Computed values

At the PBEsol level, the (100) surface of CoAl2TeO8 (Cmmm) (9.2 Å film) (remark: doubtful) shows a surface energy of 1.96 J/m2.
At the SCAN+rVV10 level, the (100) face of tetragonal La2Mg5Sc (I4/mmm) (12.5 Å slab) (remark: doubtful: it includes the strain energy of another functional's geometry) shows a surface energy of 0.96 J/m2.
At the r2SCAN+SOC level, the (101) surface of Hf4AlP (P4/mcc) (8.2 Å film) (remark: doubtful: it includes the strain energy of another functional's geometry) shows a surface energy of 2.07 J/m2.
According to HSE06, the (010) face of orthorhombic Nb2O8RuW (Cmmm) (6.9 Å slab) (remark: doubtful: it includes the strain energy of another functional's geometry) has a surface energy of 1.17 J/m2.
According to PBEsol, the (010) surface of Cu2CdSiS3Se (Cm) (11.6 Å film) has a surface energy of 0.60 J/m2.
According to rev-vdW-DF2, the (0001) face of rhombohedral Al4CoNi2 (R-3m) (19.4 Å slab) (remark: doubtful: it includes the strain energy of another functional's geometry) has a surface energy of 1.79 J/m2.
According to HISS, the (001) surface of LaYS3 (P21/m) (15.6 Å film) (remark: doubtful: it includes the strain energy of another functional's geometry) has a surface energy of 0.68 J/m2.
According to PET-MAD-S 1.6+D3(BJ) (machine-learned potential), the (010) face of monoclinic CdHg2S3 (Cc) (6.2 Å slab) has a surface energy of 0.50 J/m2.
At the r2SCAN level, the (100) surface of Rb2CuAuCl6 (I4/mmm) (10.5 Å film) shows a surface energy of 0.16 J/m2.
At the PBEsol level, the (100) surface of Co2PtSi2 (P4/mbm) (9.9 Å film) shows a surface energy of 2.25 J/m2.
At the PET-OMAD-S (machine-learned potential) level, the (101) face of tetragonal CHf2In2Ti4 (I4/mmm) (4.9 Å slab) shows a surface energy of 1.60 J/m2.
At the N12 level, the (010) face of orthorhombic Ca2S4Si (Fddd) (11.9 Å slab) (remark: doubtful: it includes the strain energy of another functional's geometry) shows a surface energy of 0.57 J/m2.
According to r2SCAN+SOC, the (110) face of monoclinic Mo3Ti4 (C2/m) (8.0 Å slab) (remark: doubtful: it includes the strain energy of another functional's geometry) has a surface energy of 2.35 J/m2.
At the LDA level, the (010) face of orthorhombic Al3AsBP3 (Pmm2) (9.3 Å slab) (remark: doubtful: it includes the strain energy of another functional's geometry) shows a surface energy of 1.01 J/m2.
According to HSE12s, the (010) face of monoclinic FeIr5 (Cm) (4.1 Å slab) (remark: doubtful: it includes the strain energy of another functional's geometry) has a surface energy of 2.88 J/m2.
At the r2SCAN level, the (010) face of orthorhombic HfSc5Zn6 (Cmmm) (14.0 Å slab) shows a surface energy of 1.48 J/m2.